{"formula": "hexagonal PtSn(101̄1) deposited on tetragonal Ni₃P(110)", "xc": "r2SCAN+rVV10", "ideal work of separation [J/m²]": 2.52, "minimum interfacial distance [Å]": 2.26, "work function of PtSn minus that of Ni₃P [eV]": 0.00}
{"formula": "Cmcm ZrSi2(001) on F-43m ScPtSb(110)", "xc": "r2SCAN+rVV10", "remark": "this method failed a lab check: work of separation", "ideal work of separation [J/m²]": 1.99}
{"formula": "cubic CoSi(100) deposited on orthorhombic BaSiO₃(001)", "xc": "r2SCAN+rVV10", "remark": "this method failed a lab check: work of separation", "ideal work of separation [J/m²]": 0.83}
{"formula": "Ag(111) on SrVO3(110) (cubic perovskite structure)", "xc": "r2SCAN+rVV10", "ideal work of separation [J/m²]": 0.75, "metal–substrate work of adhesion Wa (not exceeding 2σ_metal) [J/m²]": 0.75, "Young contact angle θY [°]": 113, "interfacial separation [Å]": 2.11}